Computed values

[AM05] Pd₃In₇ [Im-3m], In-site Sn (4-fold site), 1 of 28 replaced: density of states within about 0.4 eV of the Fermi level = 0.230 states/eV per atom
[DFT-PBEsol] BaPd₃Ge [Imma], Pd-site Au (site 2 of 2), 1 of 18 replaced: density of states within about 0.4 eV of the Fermi level = 0.420 states/eV per atom